Simulation summary

Within r2SCAN+rVV10, cubic Cs₄Ca₃InBr₁₂ [Im-3m] is found to have an electron effective mass of 2.20 m_e.

Within r2SCAN+rVV10, orthorhombic CaGa₂Te₄ [Cccm] is found to have an electron effective mass of 0.24 m_e.

orthorhombic CsVMoF₆ [Imma] was studied in r2SCAN+U, where its electron effective mass equals 1.70 m_e.

Within DFT-r2SCAN, chalcopyrite CdSiAs₂ [I-42d] is found to have an electron effective mass of 0.09 m_e.

Within r2SCAN+rVV10, Ho2NBrCl2 [C2/m] is found to have an electron effective mass of 1.10 m_e.

Within r2SCAN+rVV10, monoclinic Na₂Au₂UTe₄ [C2/m] is found to have an electron effective mass of 3.50 m_e.

Within DFT-r2SCAN, rhombohedral TlSeO₄ [R-3] is found to have an electron effective mass of 0.77 m_e.

cubic K₂YPuO₆ [Fm-3m] was studied in DFT-r2SCAN, where its electron effective mass equals 13.00 m_e.

Within DFT-r2SCAN, orthorhombic SrZnO₂ [Pna2₁] is found to have an electron effective mass of 0.37 m_e.

Within r2SCAN+rVV10, trigonal In₃SCl₇ [P3m1] is found to have an electron effective mass of 0.43 m_e.

cubic Fr₂BiCuBr₆ [Fm-3m] was studied in r2SCAN+rVV10, where its electron effective mass equals 0.30 m_e.

monoclinic K₂Ag₂MgBr₆ [C2/m] was studied in r2SCAN+rVV10, where its electron effective mass equals 0.38 m_e.

Within r2SCAN+rVV10, C18H10Cd2N4O12 [C2/m] is found to have an electron effective mass of 10.00 m_e.

hexagonal LiAcRuH₆ [P-6m2] was studied in DFT-r2SCAN, where its electron effective mass equals 1.20 m_e.

Within r2SCAN+U, orthorhombic CrSO₄ [Cmcm] is found to have an electron effective mass of 1.20 m_e.

Within DFT-r2SCAN, Na3P3O6N3H3·H2O [C2] is found to have an electron effective mass of 0.53 m_e.

CsRbNpBr6 [P-31c] was studied in r2SCAN+rVV10, where its electron effective mass equals 46.00 m_e.

Within DFT-r2SCAN, CaBiCuS3 [P21/m] is found to have an electron effective mass of 0.67 m_e.

tetragonal AgPdIrF₆ [P4₂nm] was studied in DFT-r2SCAN, where its electron effective mass equals 20.00 m_e.

Within r2SCAN+U, V2O3F3 [P1] is found to have an electron effective mass of 39.00 m_e.

Within r2SCAN+rVV10, tetragonal Pd₂SBr₂ [I4₁/amd] is found to have an electron effective mass of 1.00 m_e.

Within r2SCAN+rVV10, C16H6O10Ti2 [I4122] is found to have an electron effective mass of 7.30 m_e.

monoclinic AgTcBr₅ [C2/c] was studied in r2SCAN+rVV10, where its electron effective mass equals 1.10 m_e.

alpha-Mn₂V₂O₇ was studied in r2SCAN+U, where its electron effective mass equals 6.60 m_e.

Pr2O2BrCl [P4mm] was studied in DFT-r2SCAN, where its electron effective mass equals 0.52 m_e.

Within r2SCAN+rVV10, monoclinic Tl₂Pu₂TiS₆ [C2/m] is found to have an electron effective mass of 1.60 m_e.

Within r2SCAN+U, monoclinic CaLaMnNbO₆ [Pc] is found to have an electron effective mass of 21.00 m_e.

Within DFT-r2SCAN, monoclinic LiBeF₃ [C2/c] is found to have an electron effective mass of 0.73 m_e.

Within r2SCAN+rVV10, monoclinic C₄H₁₄MgN₂O₁₀P₂ [P2₁] is found to have an electron effective mass of 28.00 m_e.

triclinic C₁₀H₁₈N₈NiO₂ [P-1] was studied in r2SCAN+rVV10, where its electron effective mass equals 4.20 m_e.

Within r2SCAN+rVV10, monoclinic (C₂H₅N₄)(NO₃) [Cc] is found to have an electron effective mass of 7.60 m_e.

cubic TiS2 [Fd-3m] was studied in HSE06 + SOC, where its electron effective mass equals 0.31 m_e. When TiS2 (C6 (CdI2 type), P-3m1) is measured, the electron mass is 1.5 m_e (9e+20 carriers per cm³, 298 K, n-type, slightly Ti-rich).